formula & space group & system & method & result \\
\hline
CaNiO$_3$ & P6$_3$/mmc & - & r2SCAN meta-GGA & total magnetic moment per atom 0.00 μ_B/atom \\
BiCd$_2$O$_2$(AsO$_4$) & Cmc2$_1$ & - & DFT (PBE) & volume 15.0 Å^3/atom \\
CrFe$_2$Ge$_3$ & Cmmm & double counting: fixed, kelvin: 600 & PBEsol+DMFT at 600 K with a fixed double counting, paramagnetic & paramagnetic DMFT band gap 0.0 eV; mass renormalisation factor within DMFT 3.2; electronic specific heat coefficient γ per formula unit from dynamical mean-field theory 89.7 mJ/(mol K²); long-time μ$_{loc}$ (DMFT) 1.3 μB; DMFT instantaneous local magnetic moment 2.32 μB \\
(H$_2$S)(Br$_2$) & Imm2 & - & HSE06 hybrid DFT & theoretical bandgap 1.96 eV \\